Calculated properties

compound  case  method  remark  result
α-SiO2 (cristobalite) (101) with 4.9 surface Si-CH3 moieties per nm²  etch step (*O)3Si(CH3) + HCl(g) → (*O)2SiCl(CH3) + *OH (HCl breaking the Si-O back bond), 1.63 nm² cell  rev-vdW-DF2//r²SCAN+rVV10  not checked against measurements  adsorption energy of the pre-reaction complex (negative if exothermic) -0.32 eV; energy of the product state with respect to the non-interacting reactants 0.65 eV; energy of reaction from isolated reactants to product at the most favorable site sampled 0.08 eV
β-Si3N4(0001) surface with 6.0 NH2/nm² and 6.0 NH/nm²  reaction N-H* + Co(iPr-amd)2 → N-Co(iPr-amd)* + HiPr-amd (first ligand exchange; iPr-amd = N,N'-diisopropylacetamidinato), 1.50 nm² cell  RPBE//r²SCAN+rVV10  not checked against measurements; a structure isn't fully relaxed  precursor-state adsorption energy before reaction (negative = bound) 0.57 eV; E_rxn (separated products vs. separated reactants) 1.21 eV; reaction energy from separated reactants to separated products, best site found 1.23 eV; energy change from separated reactants to products still adsorbed on the surface 2.43 eV